First-principles data

| Crystal | Space group | System | Functional | Remark | Spacing of the Ir-Ir neighbours stretched most by the load at 12.5% strain in tension [Å] | Spacing of the Ir-Ir neighbours stretched most by the load at 15% strain in tension [Å] | Spacing of the Ir-Ir neighbours stretched most by the load at 17.5% strain in tension [Å] | Spacing of the Ir-Ir neighbours stretched most by the load at 20% strain in tension [Å] | Spacing of the Ir-Ir neighbours stretched most by the load at 22.5% strain in tension [Å] | Spacing of the Ir-Ir neighbours stretched most by the load at 25% strain in tension [Å] |
|---|---|---|---|---|---|---|---|---|---|---|
| Ir (iridium) | Fm-3m | tensile loading in the [100] direction, uniaxial stress state | r2SCAN | past the first instability in r2SCAN | 2.857 | 2.888 | 2.918 | 2.950 | 2.983 | 3.016 |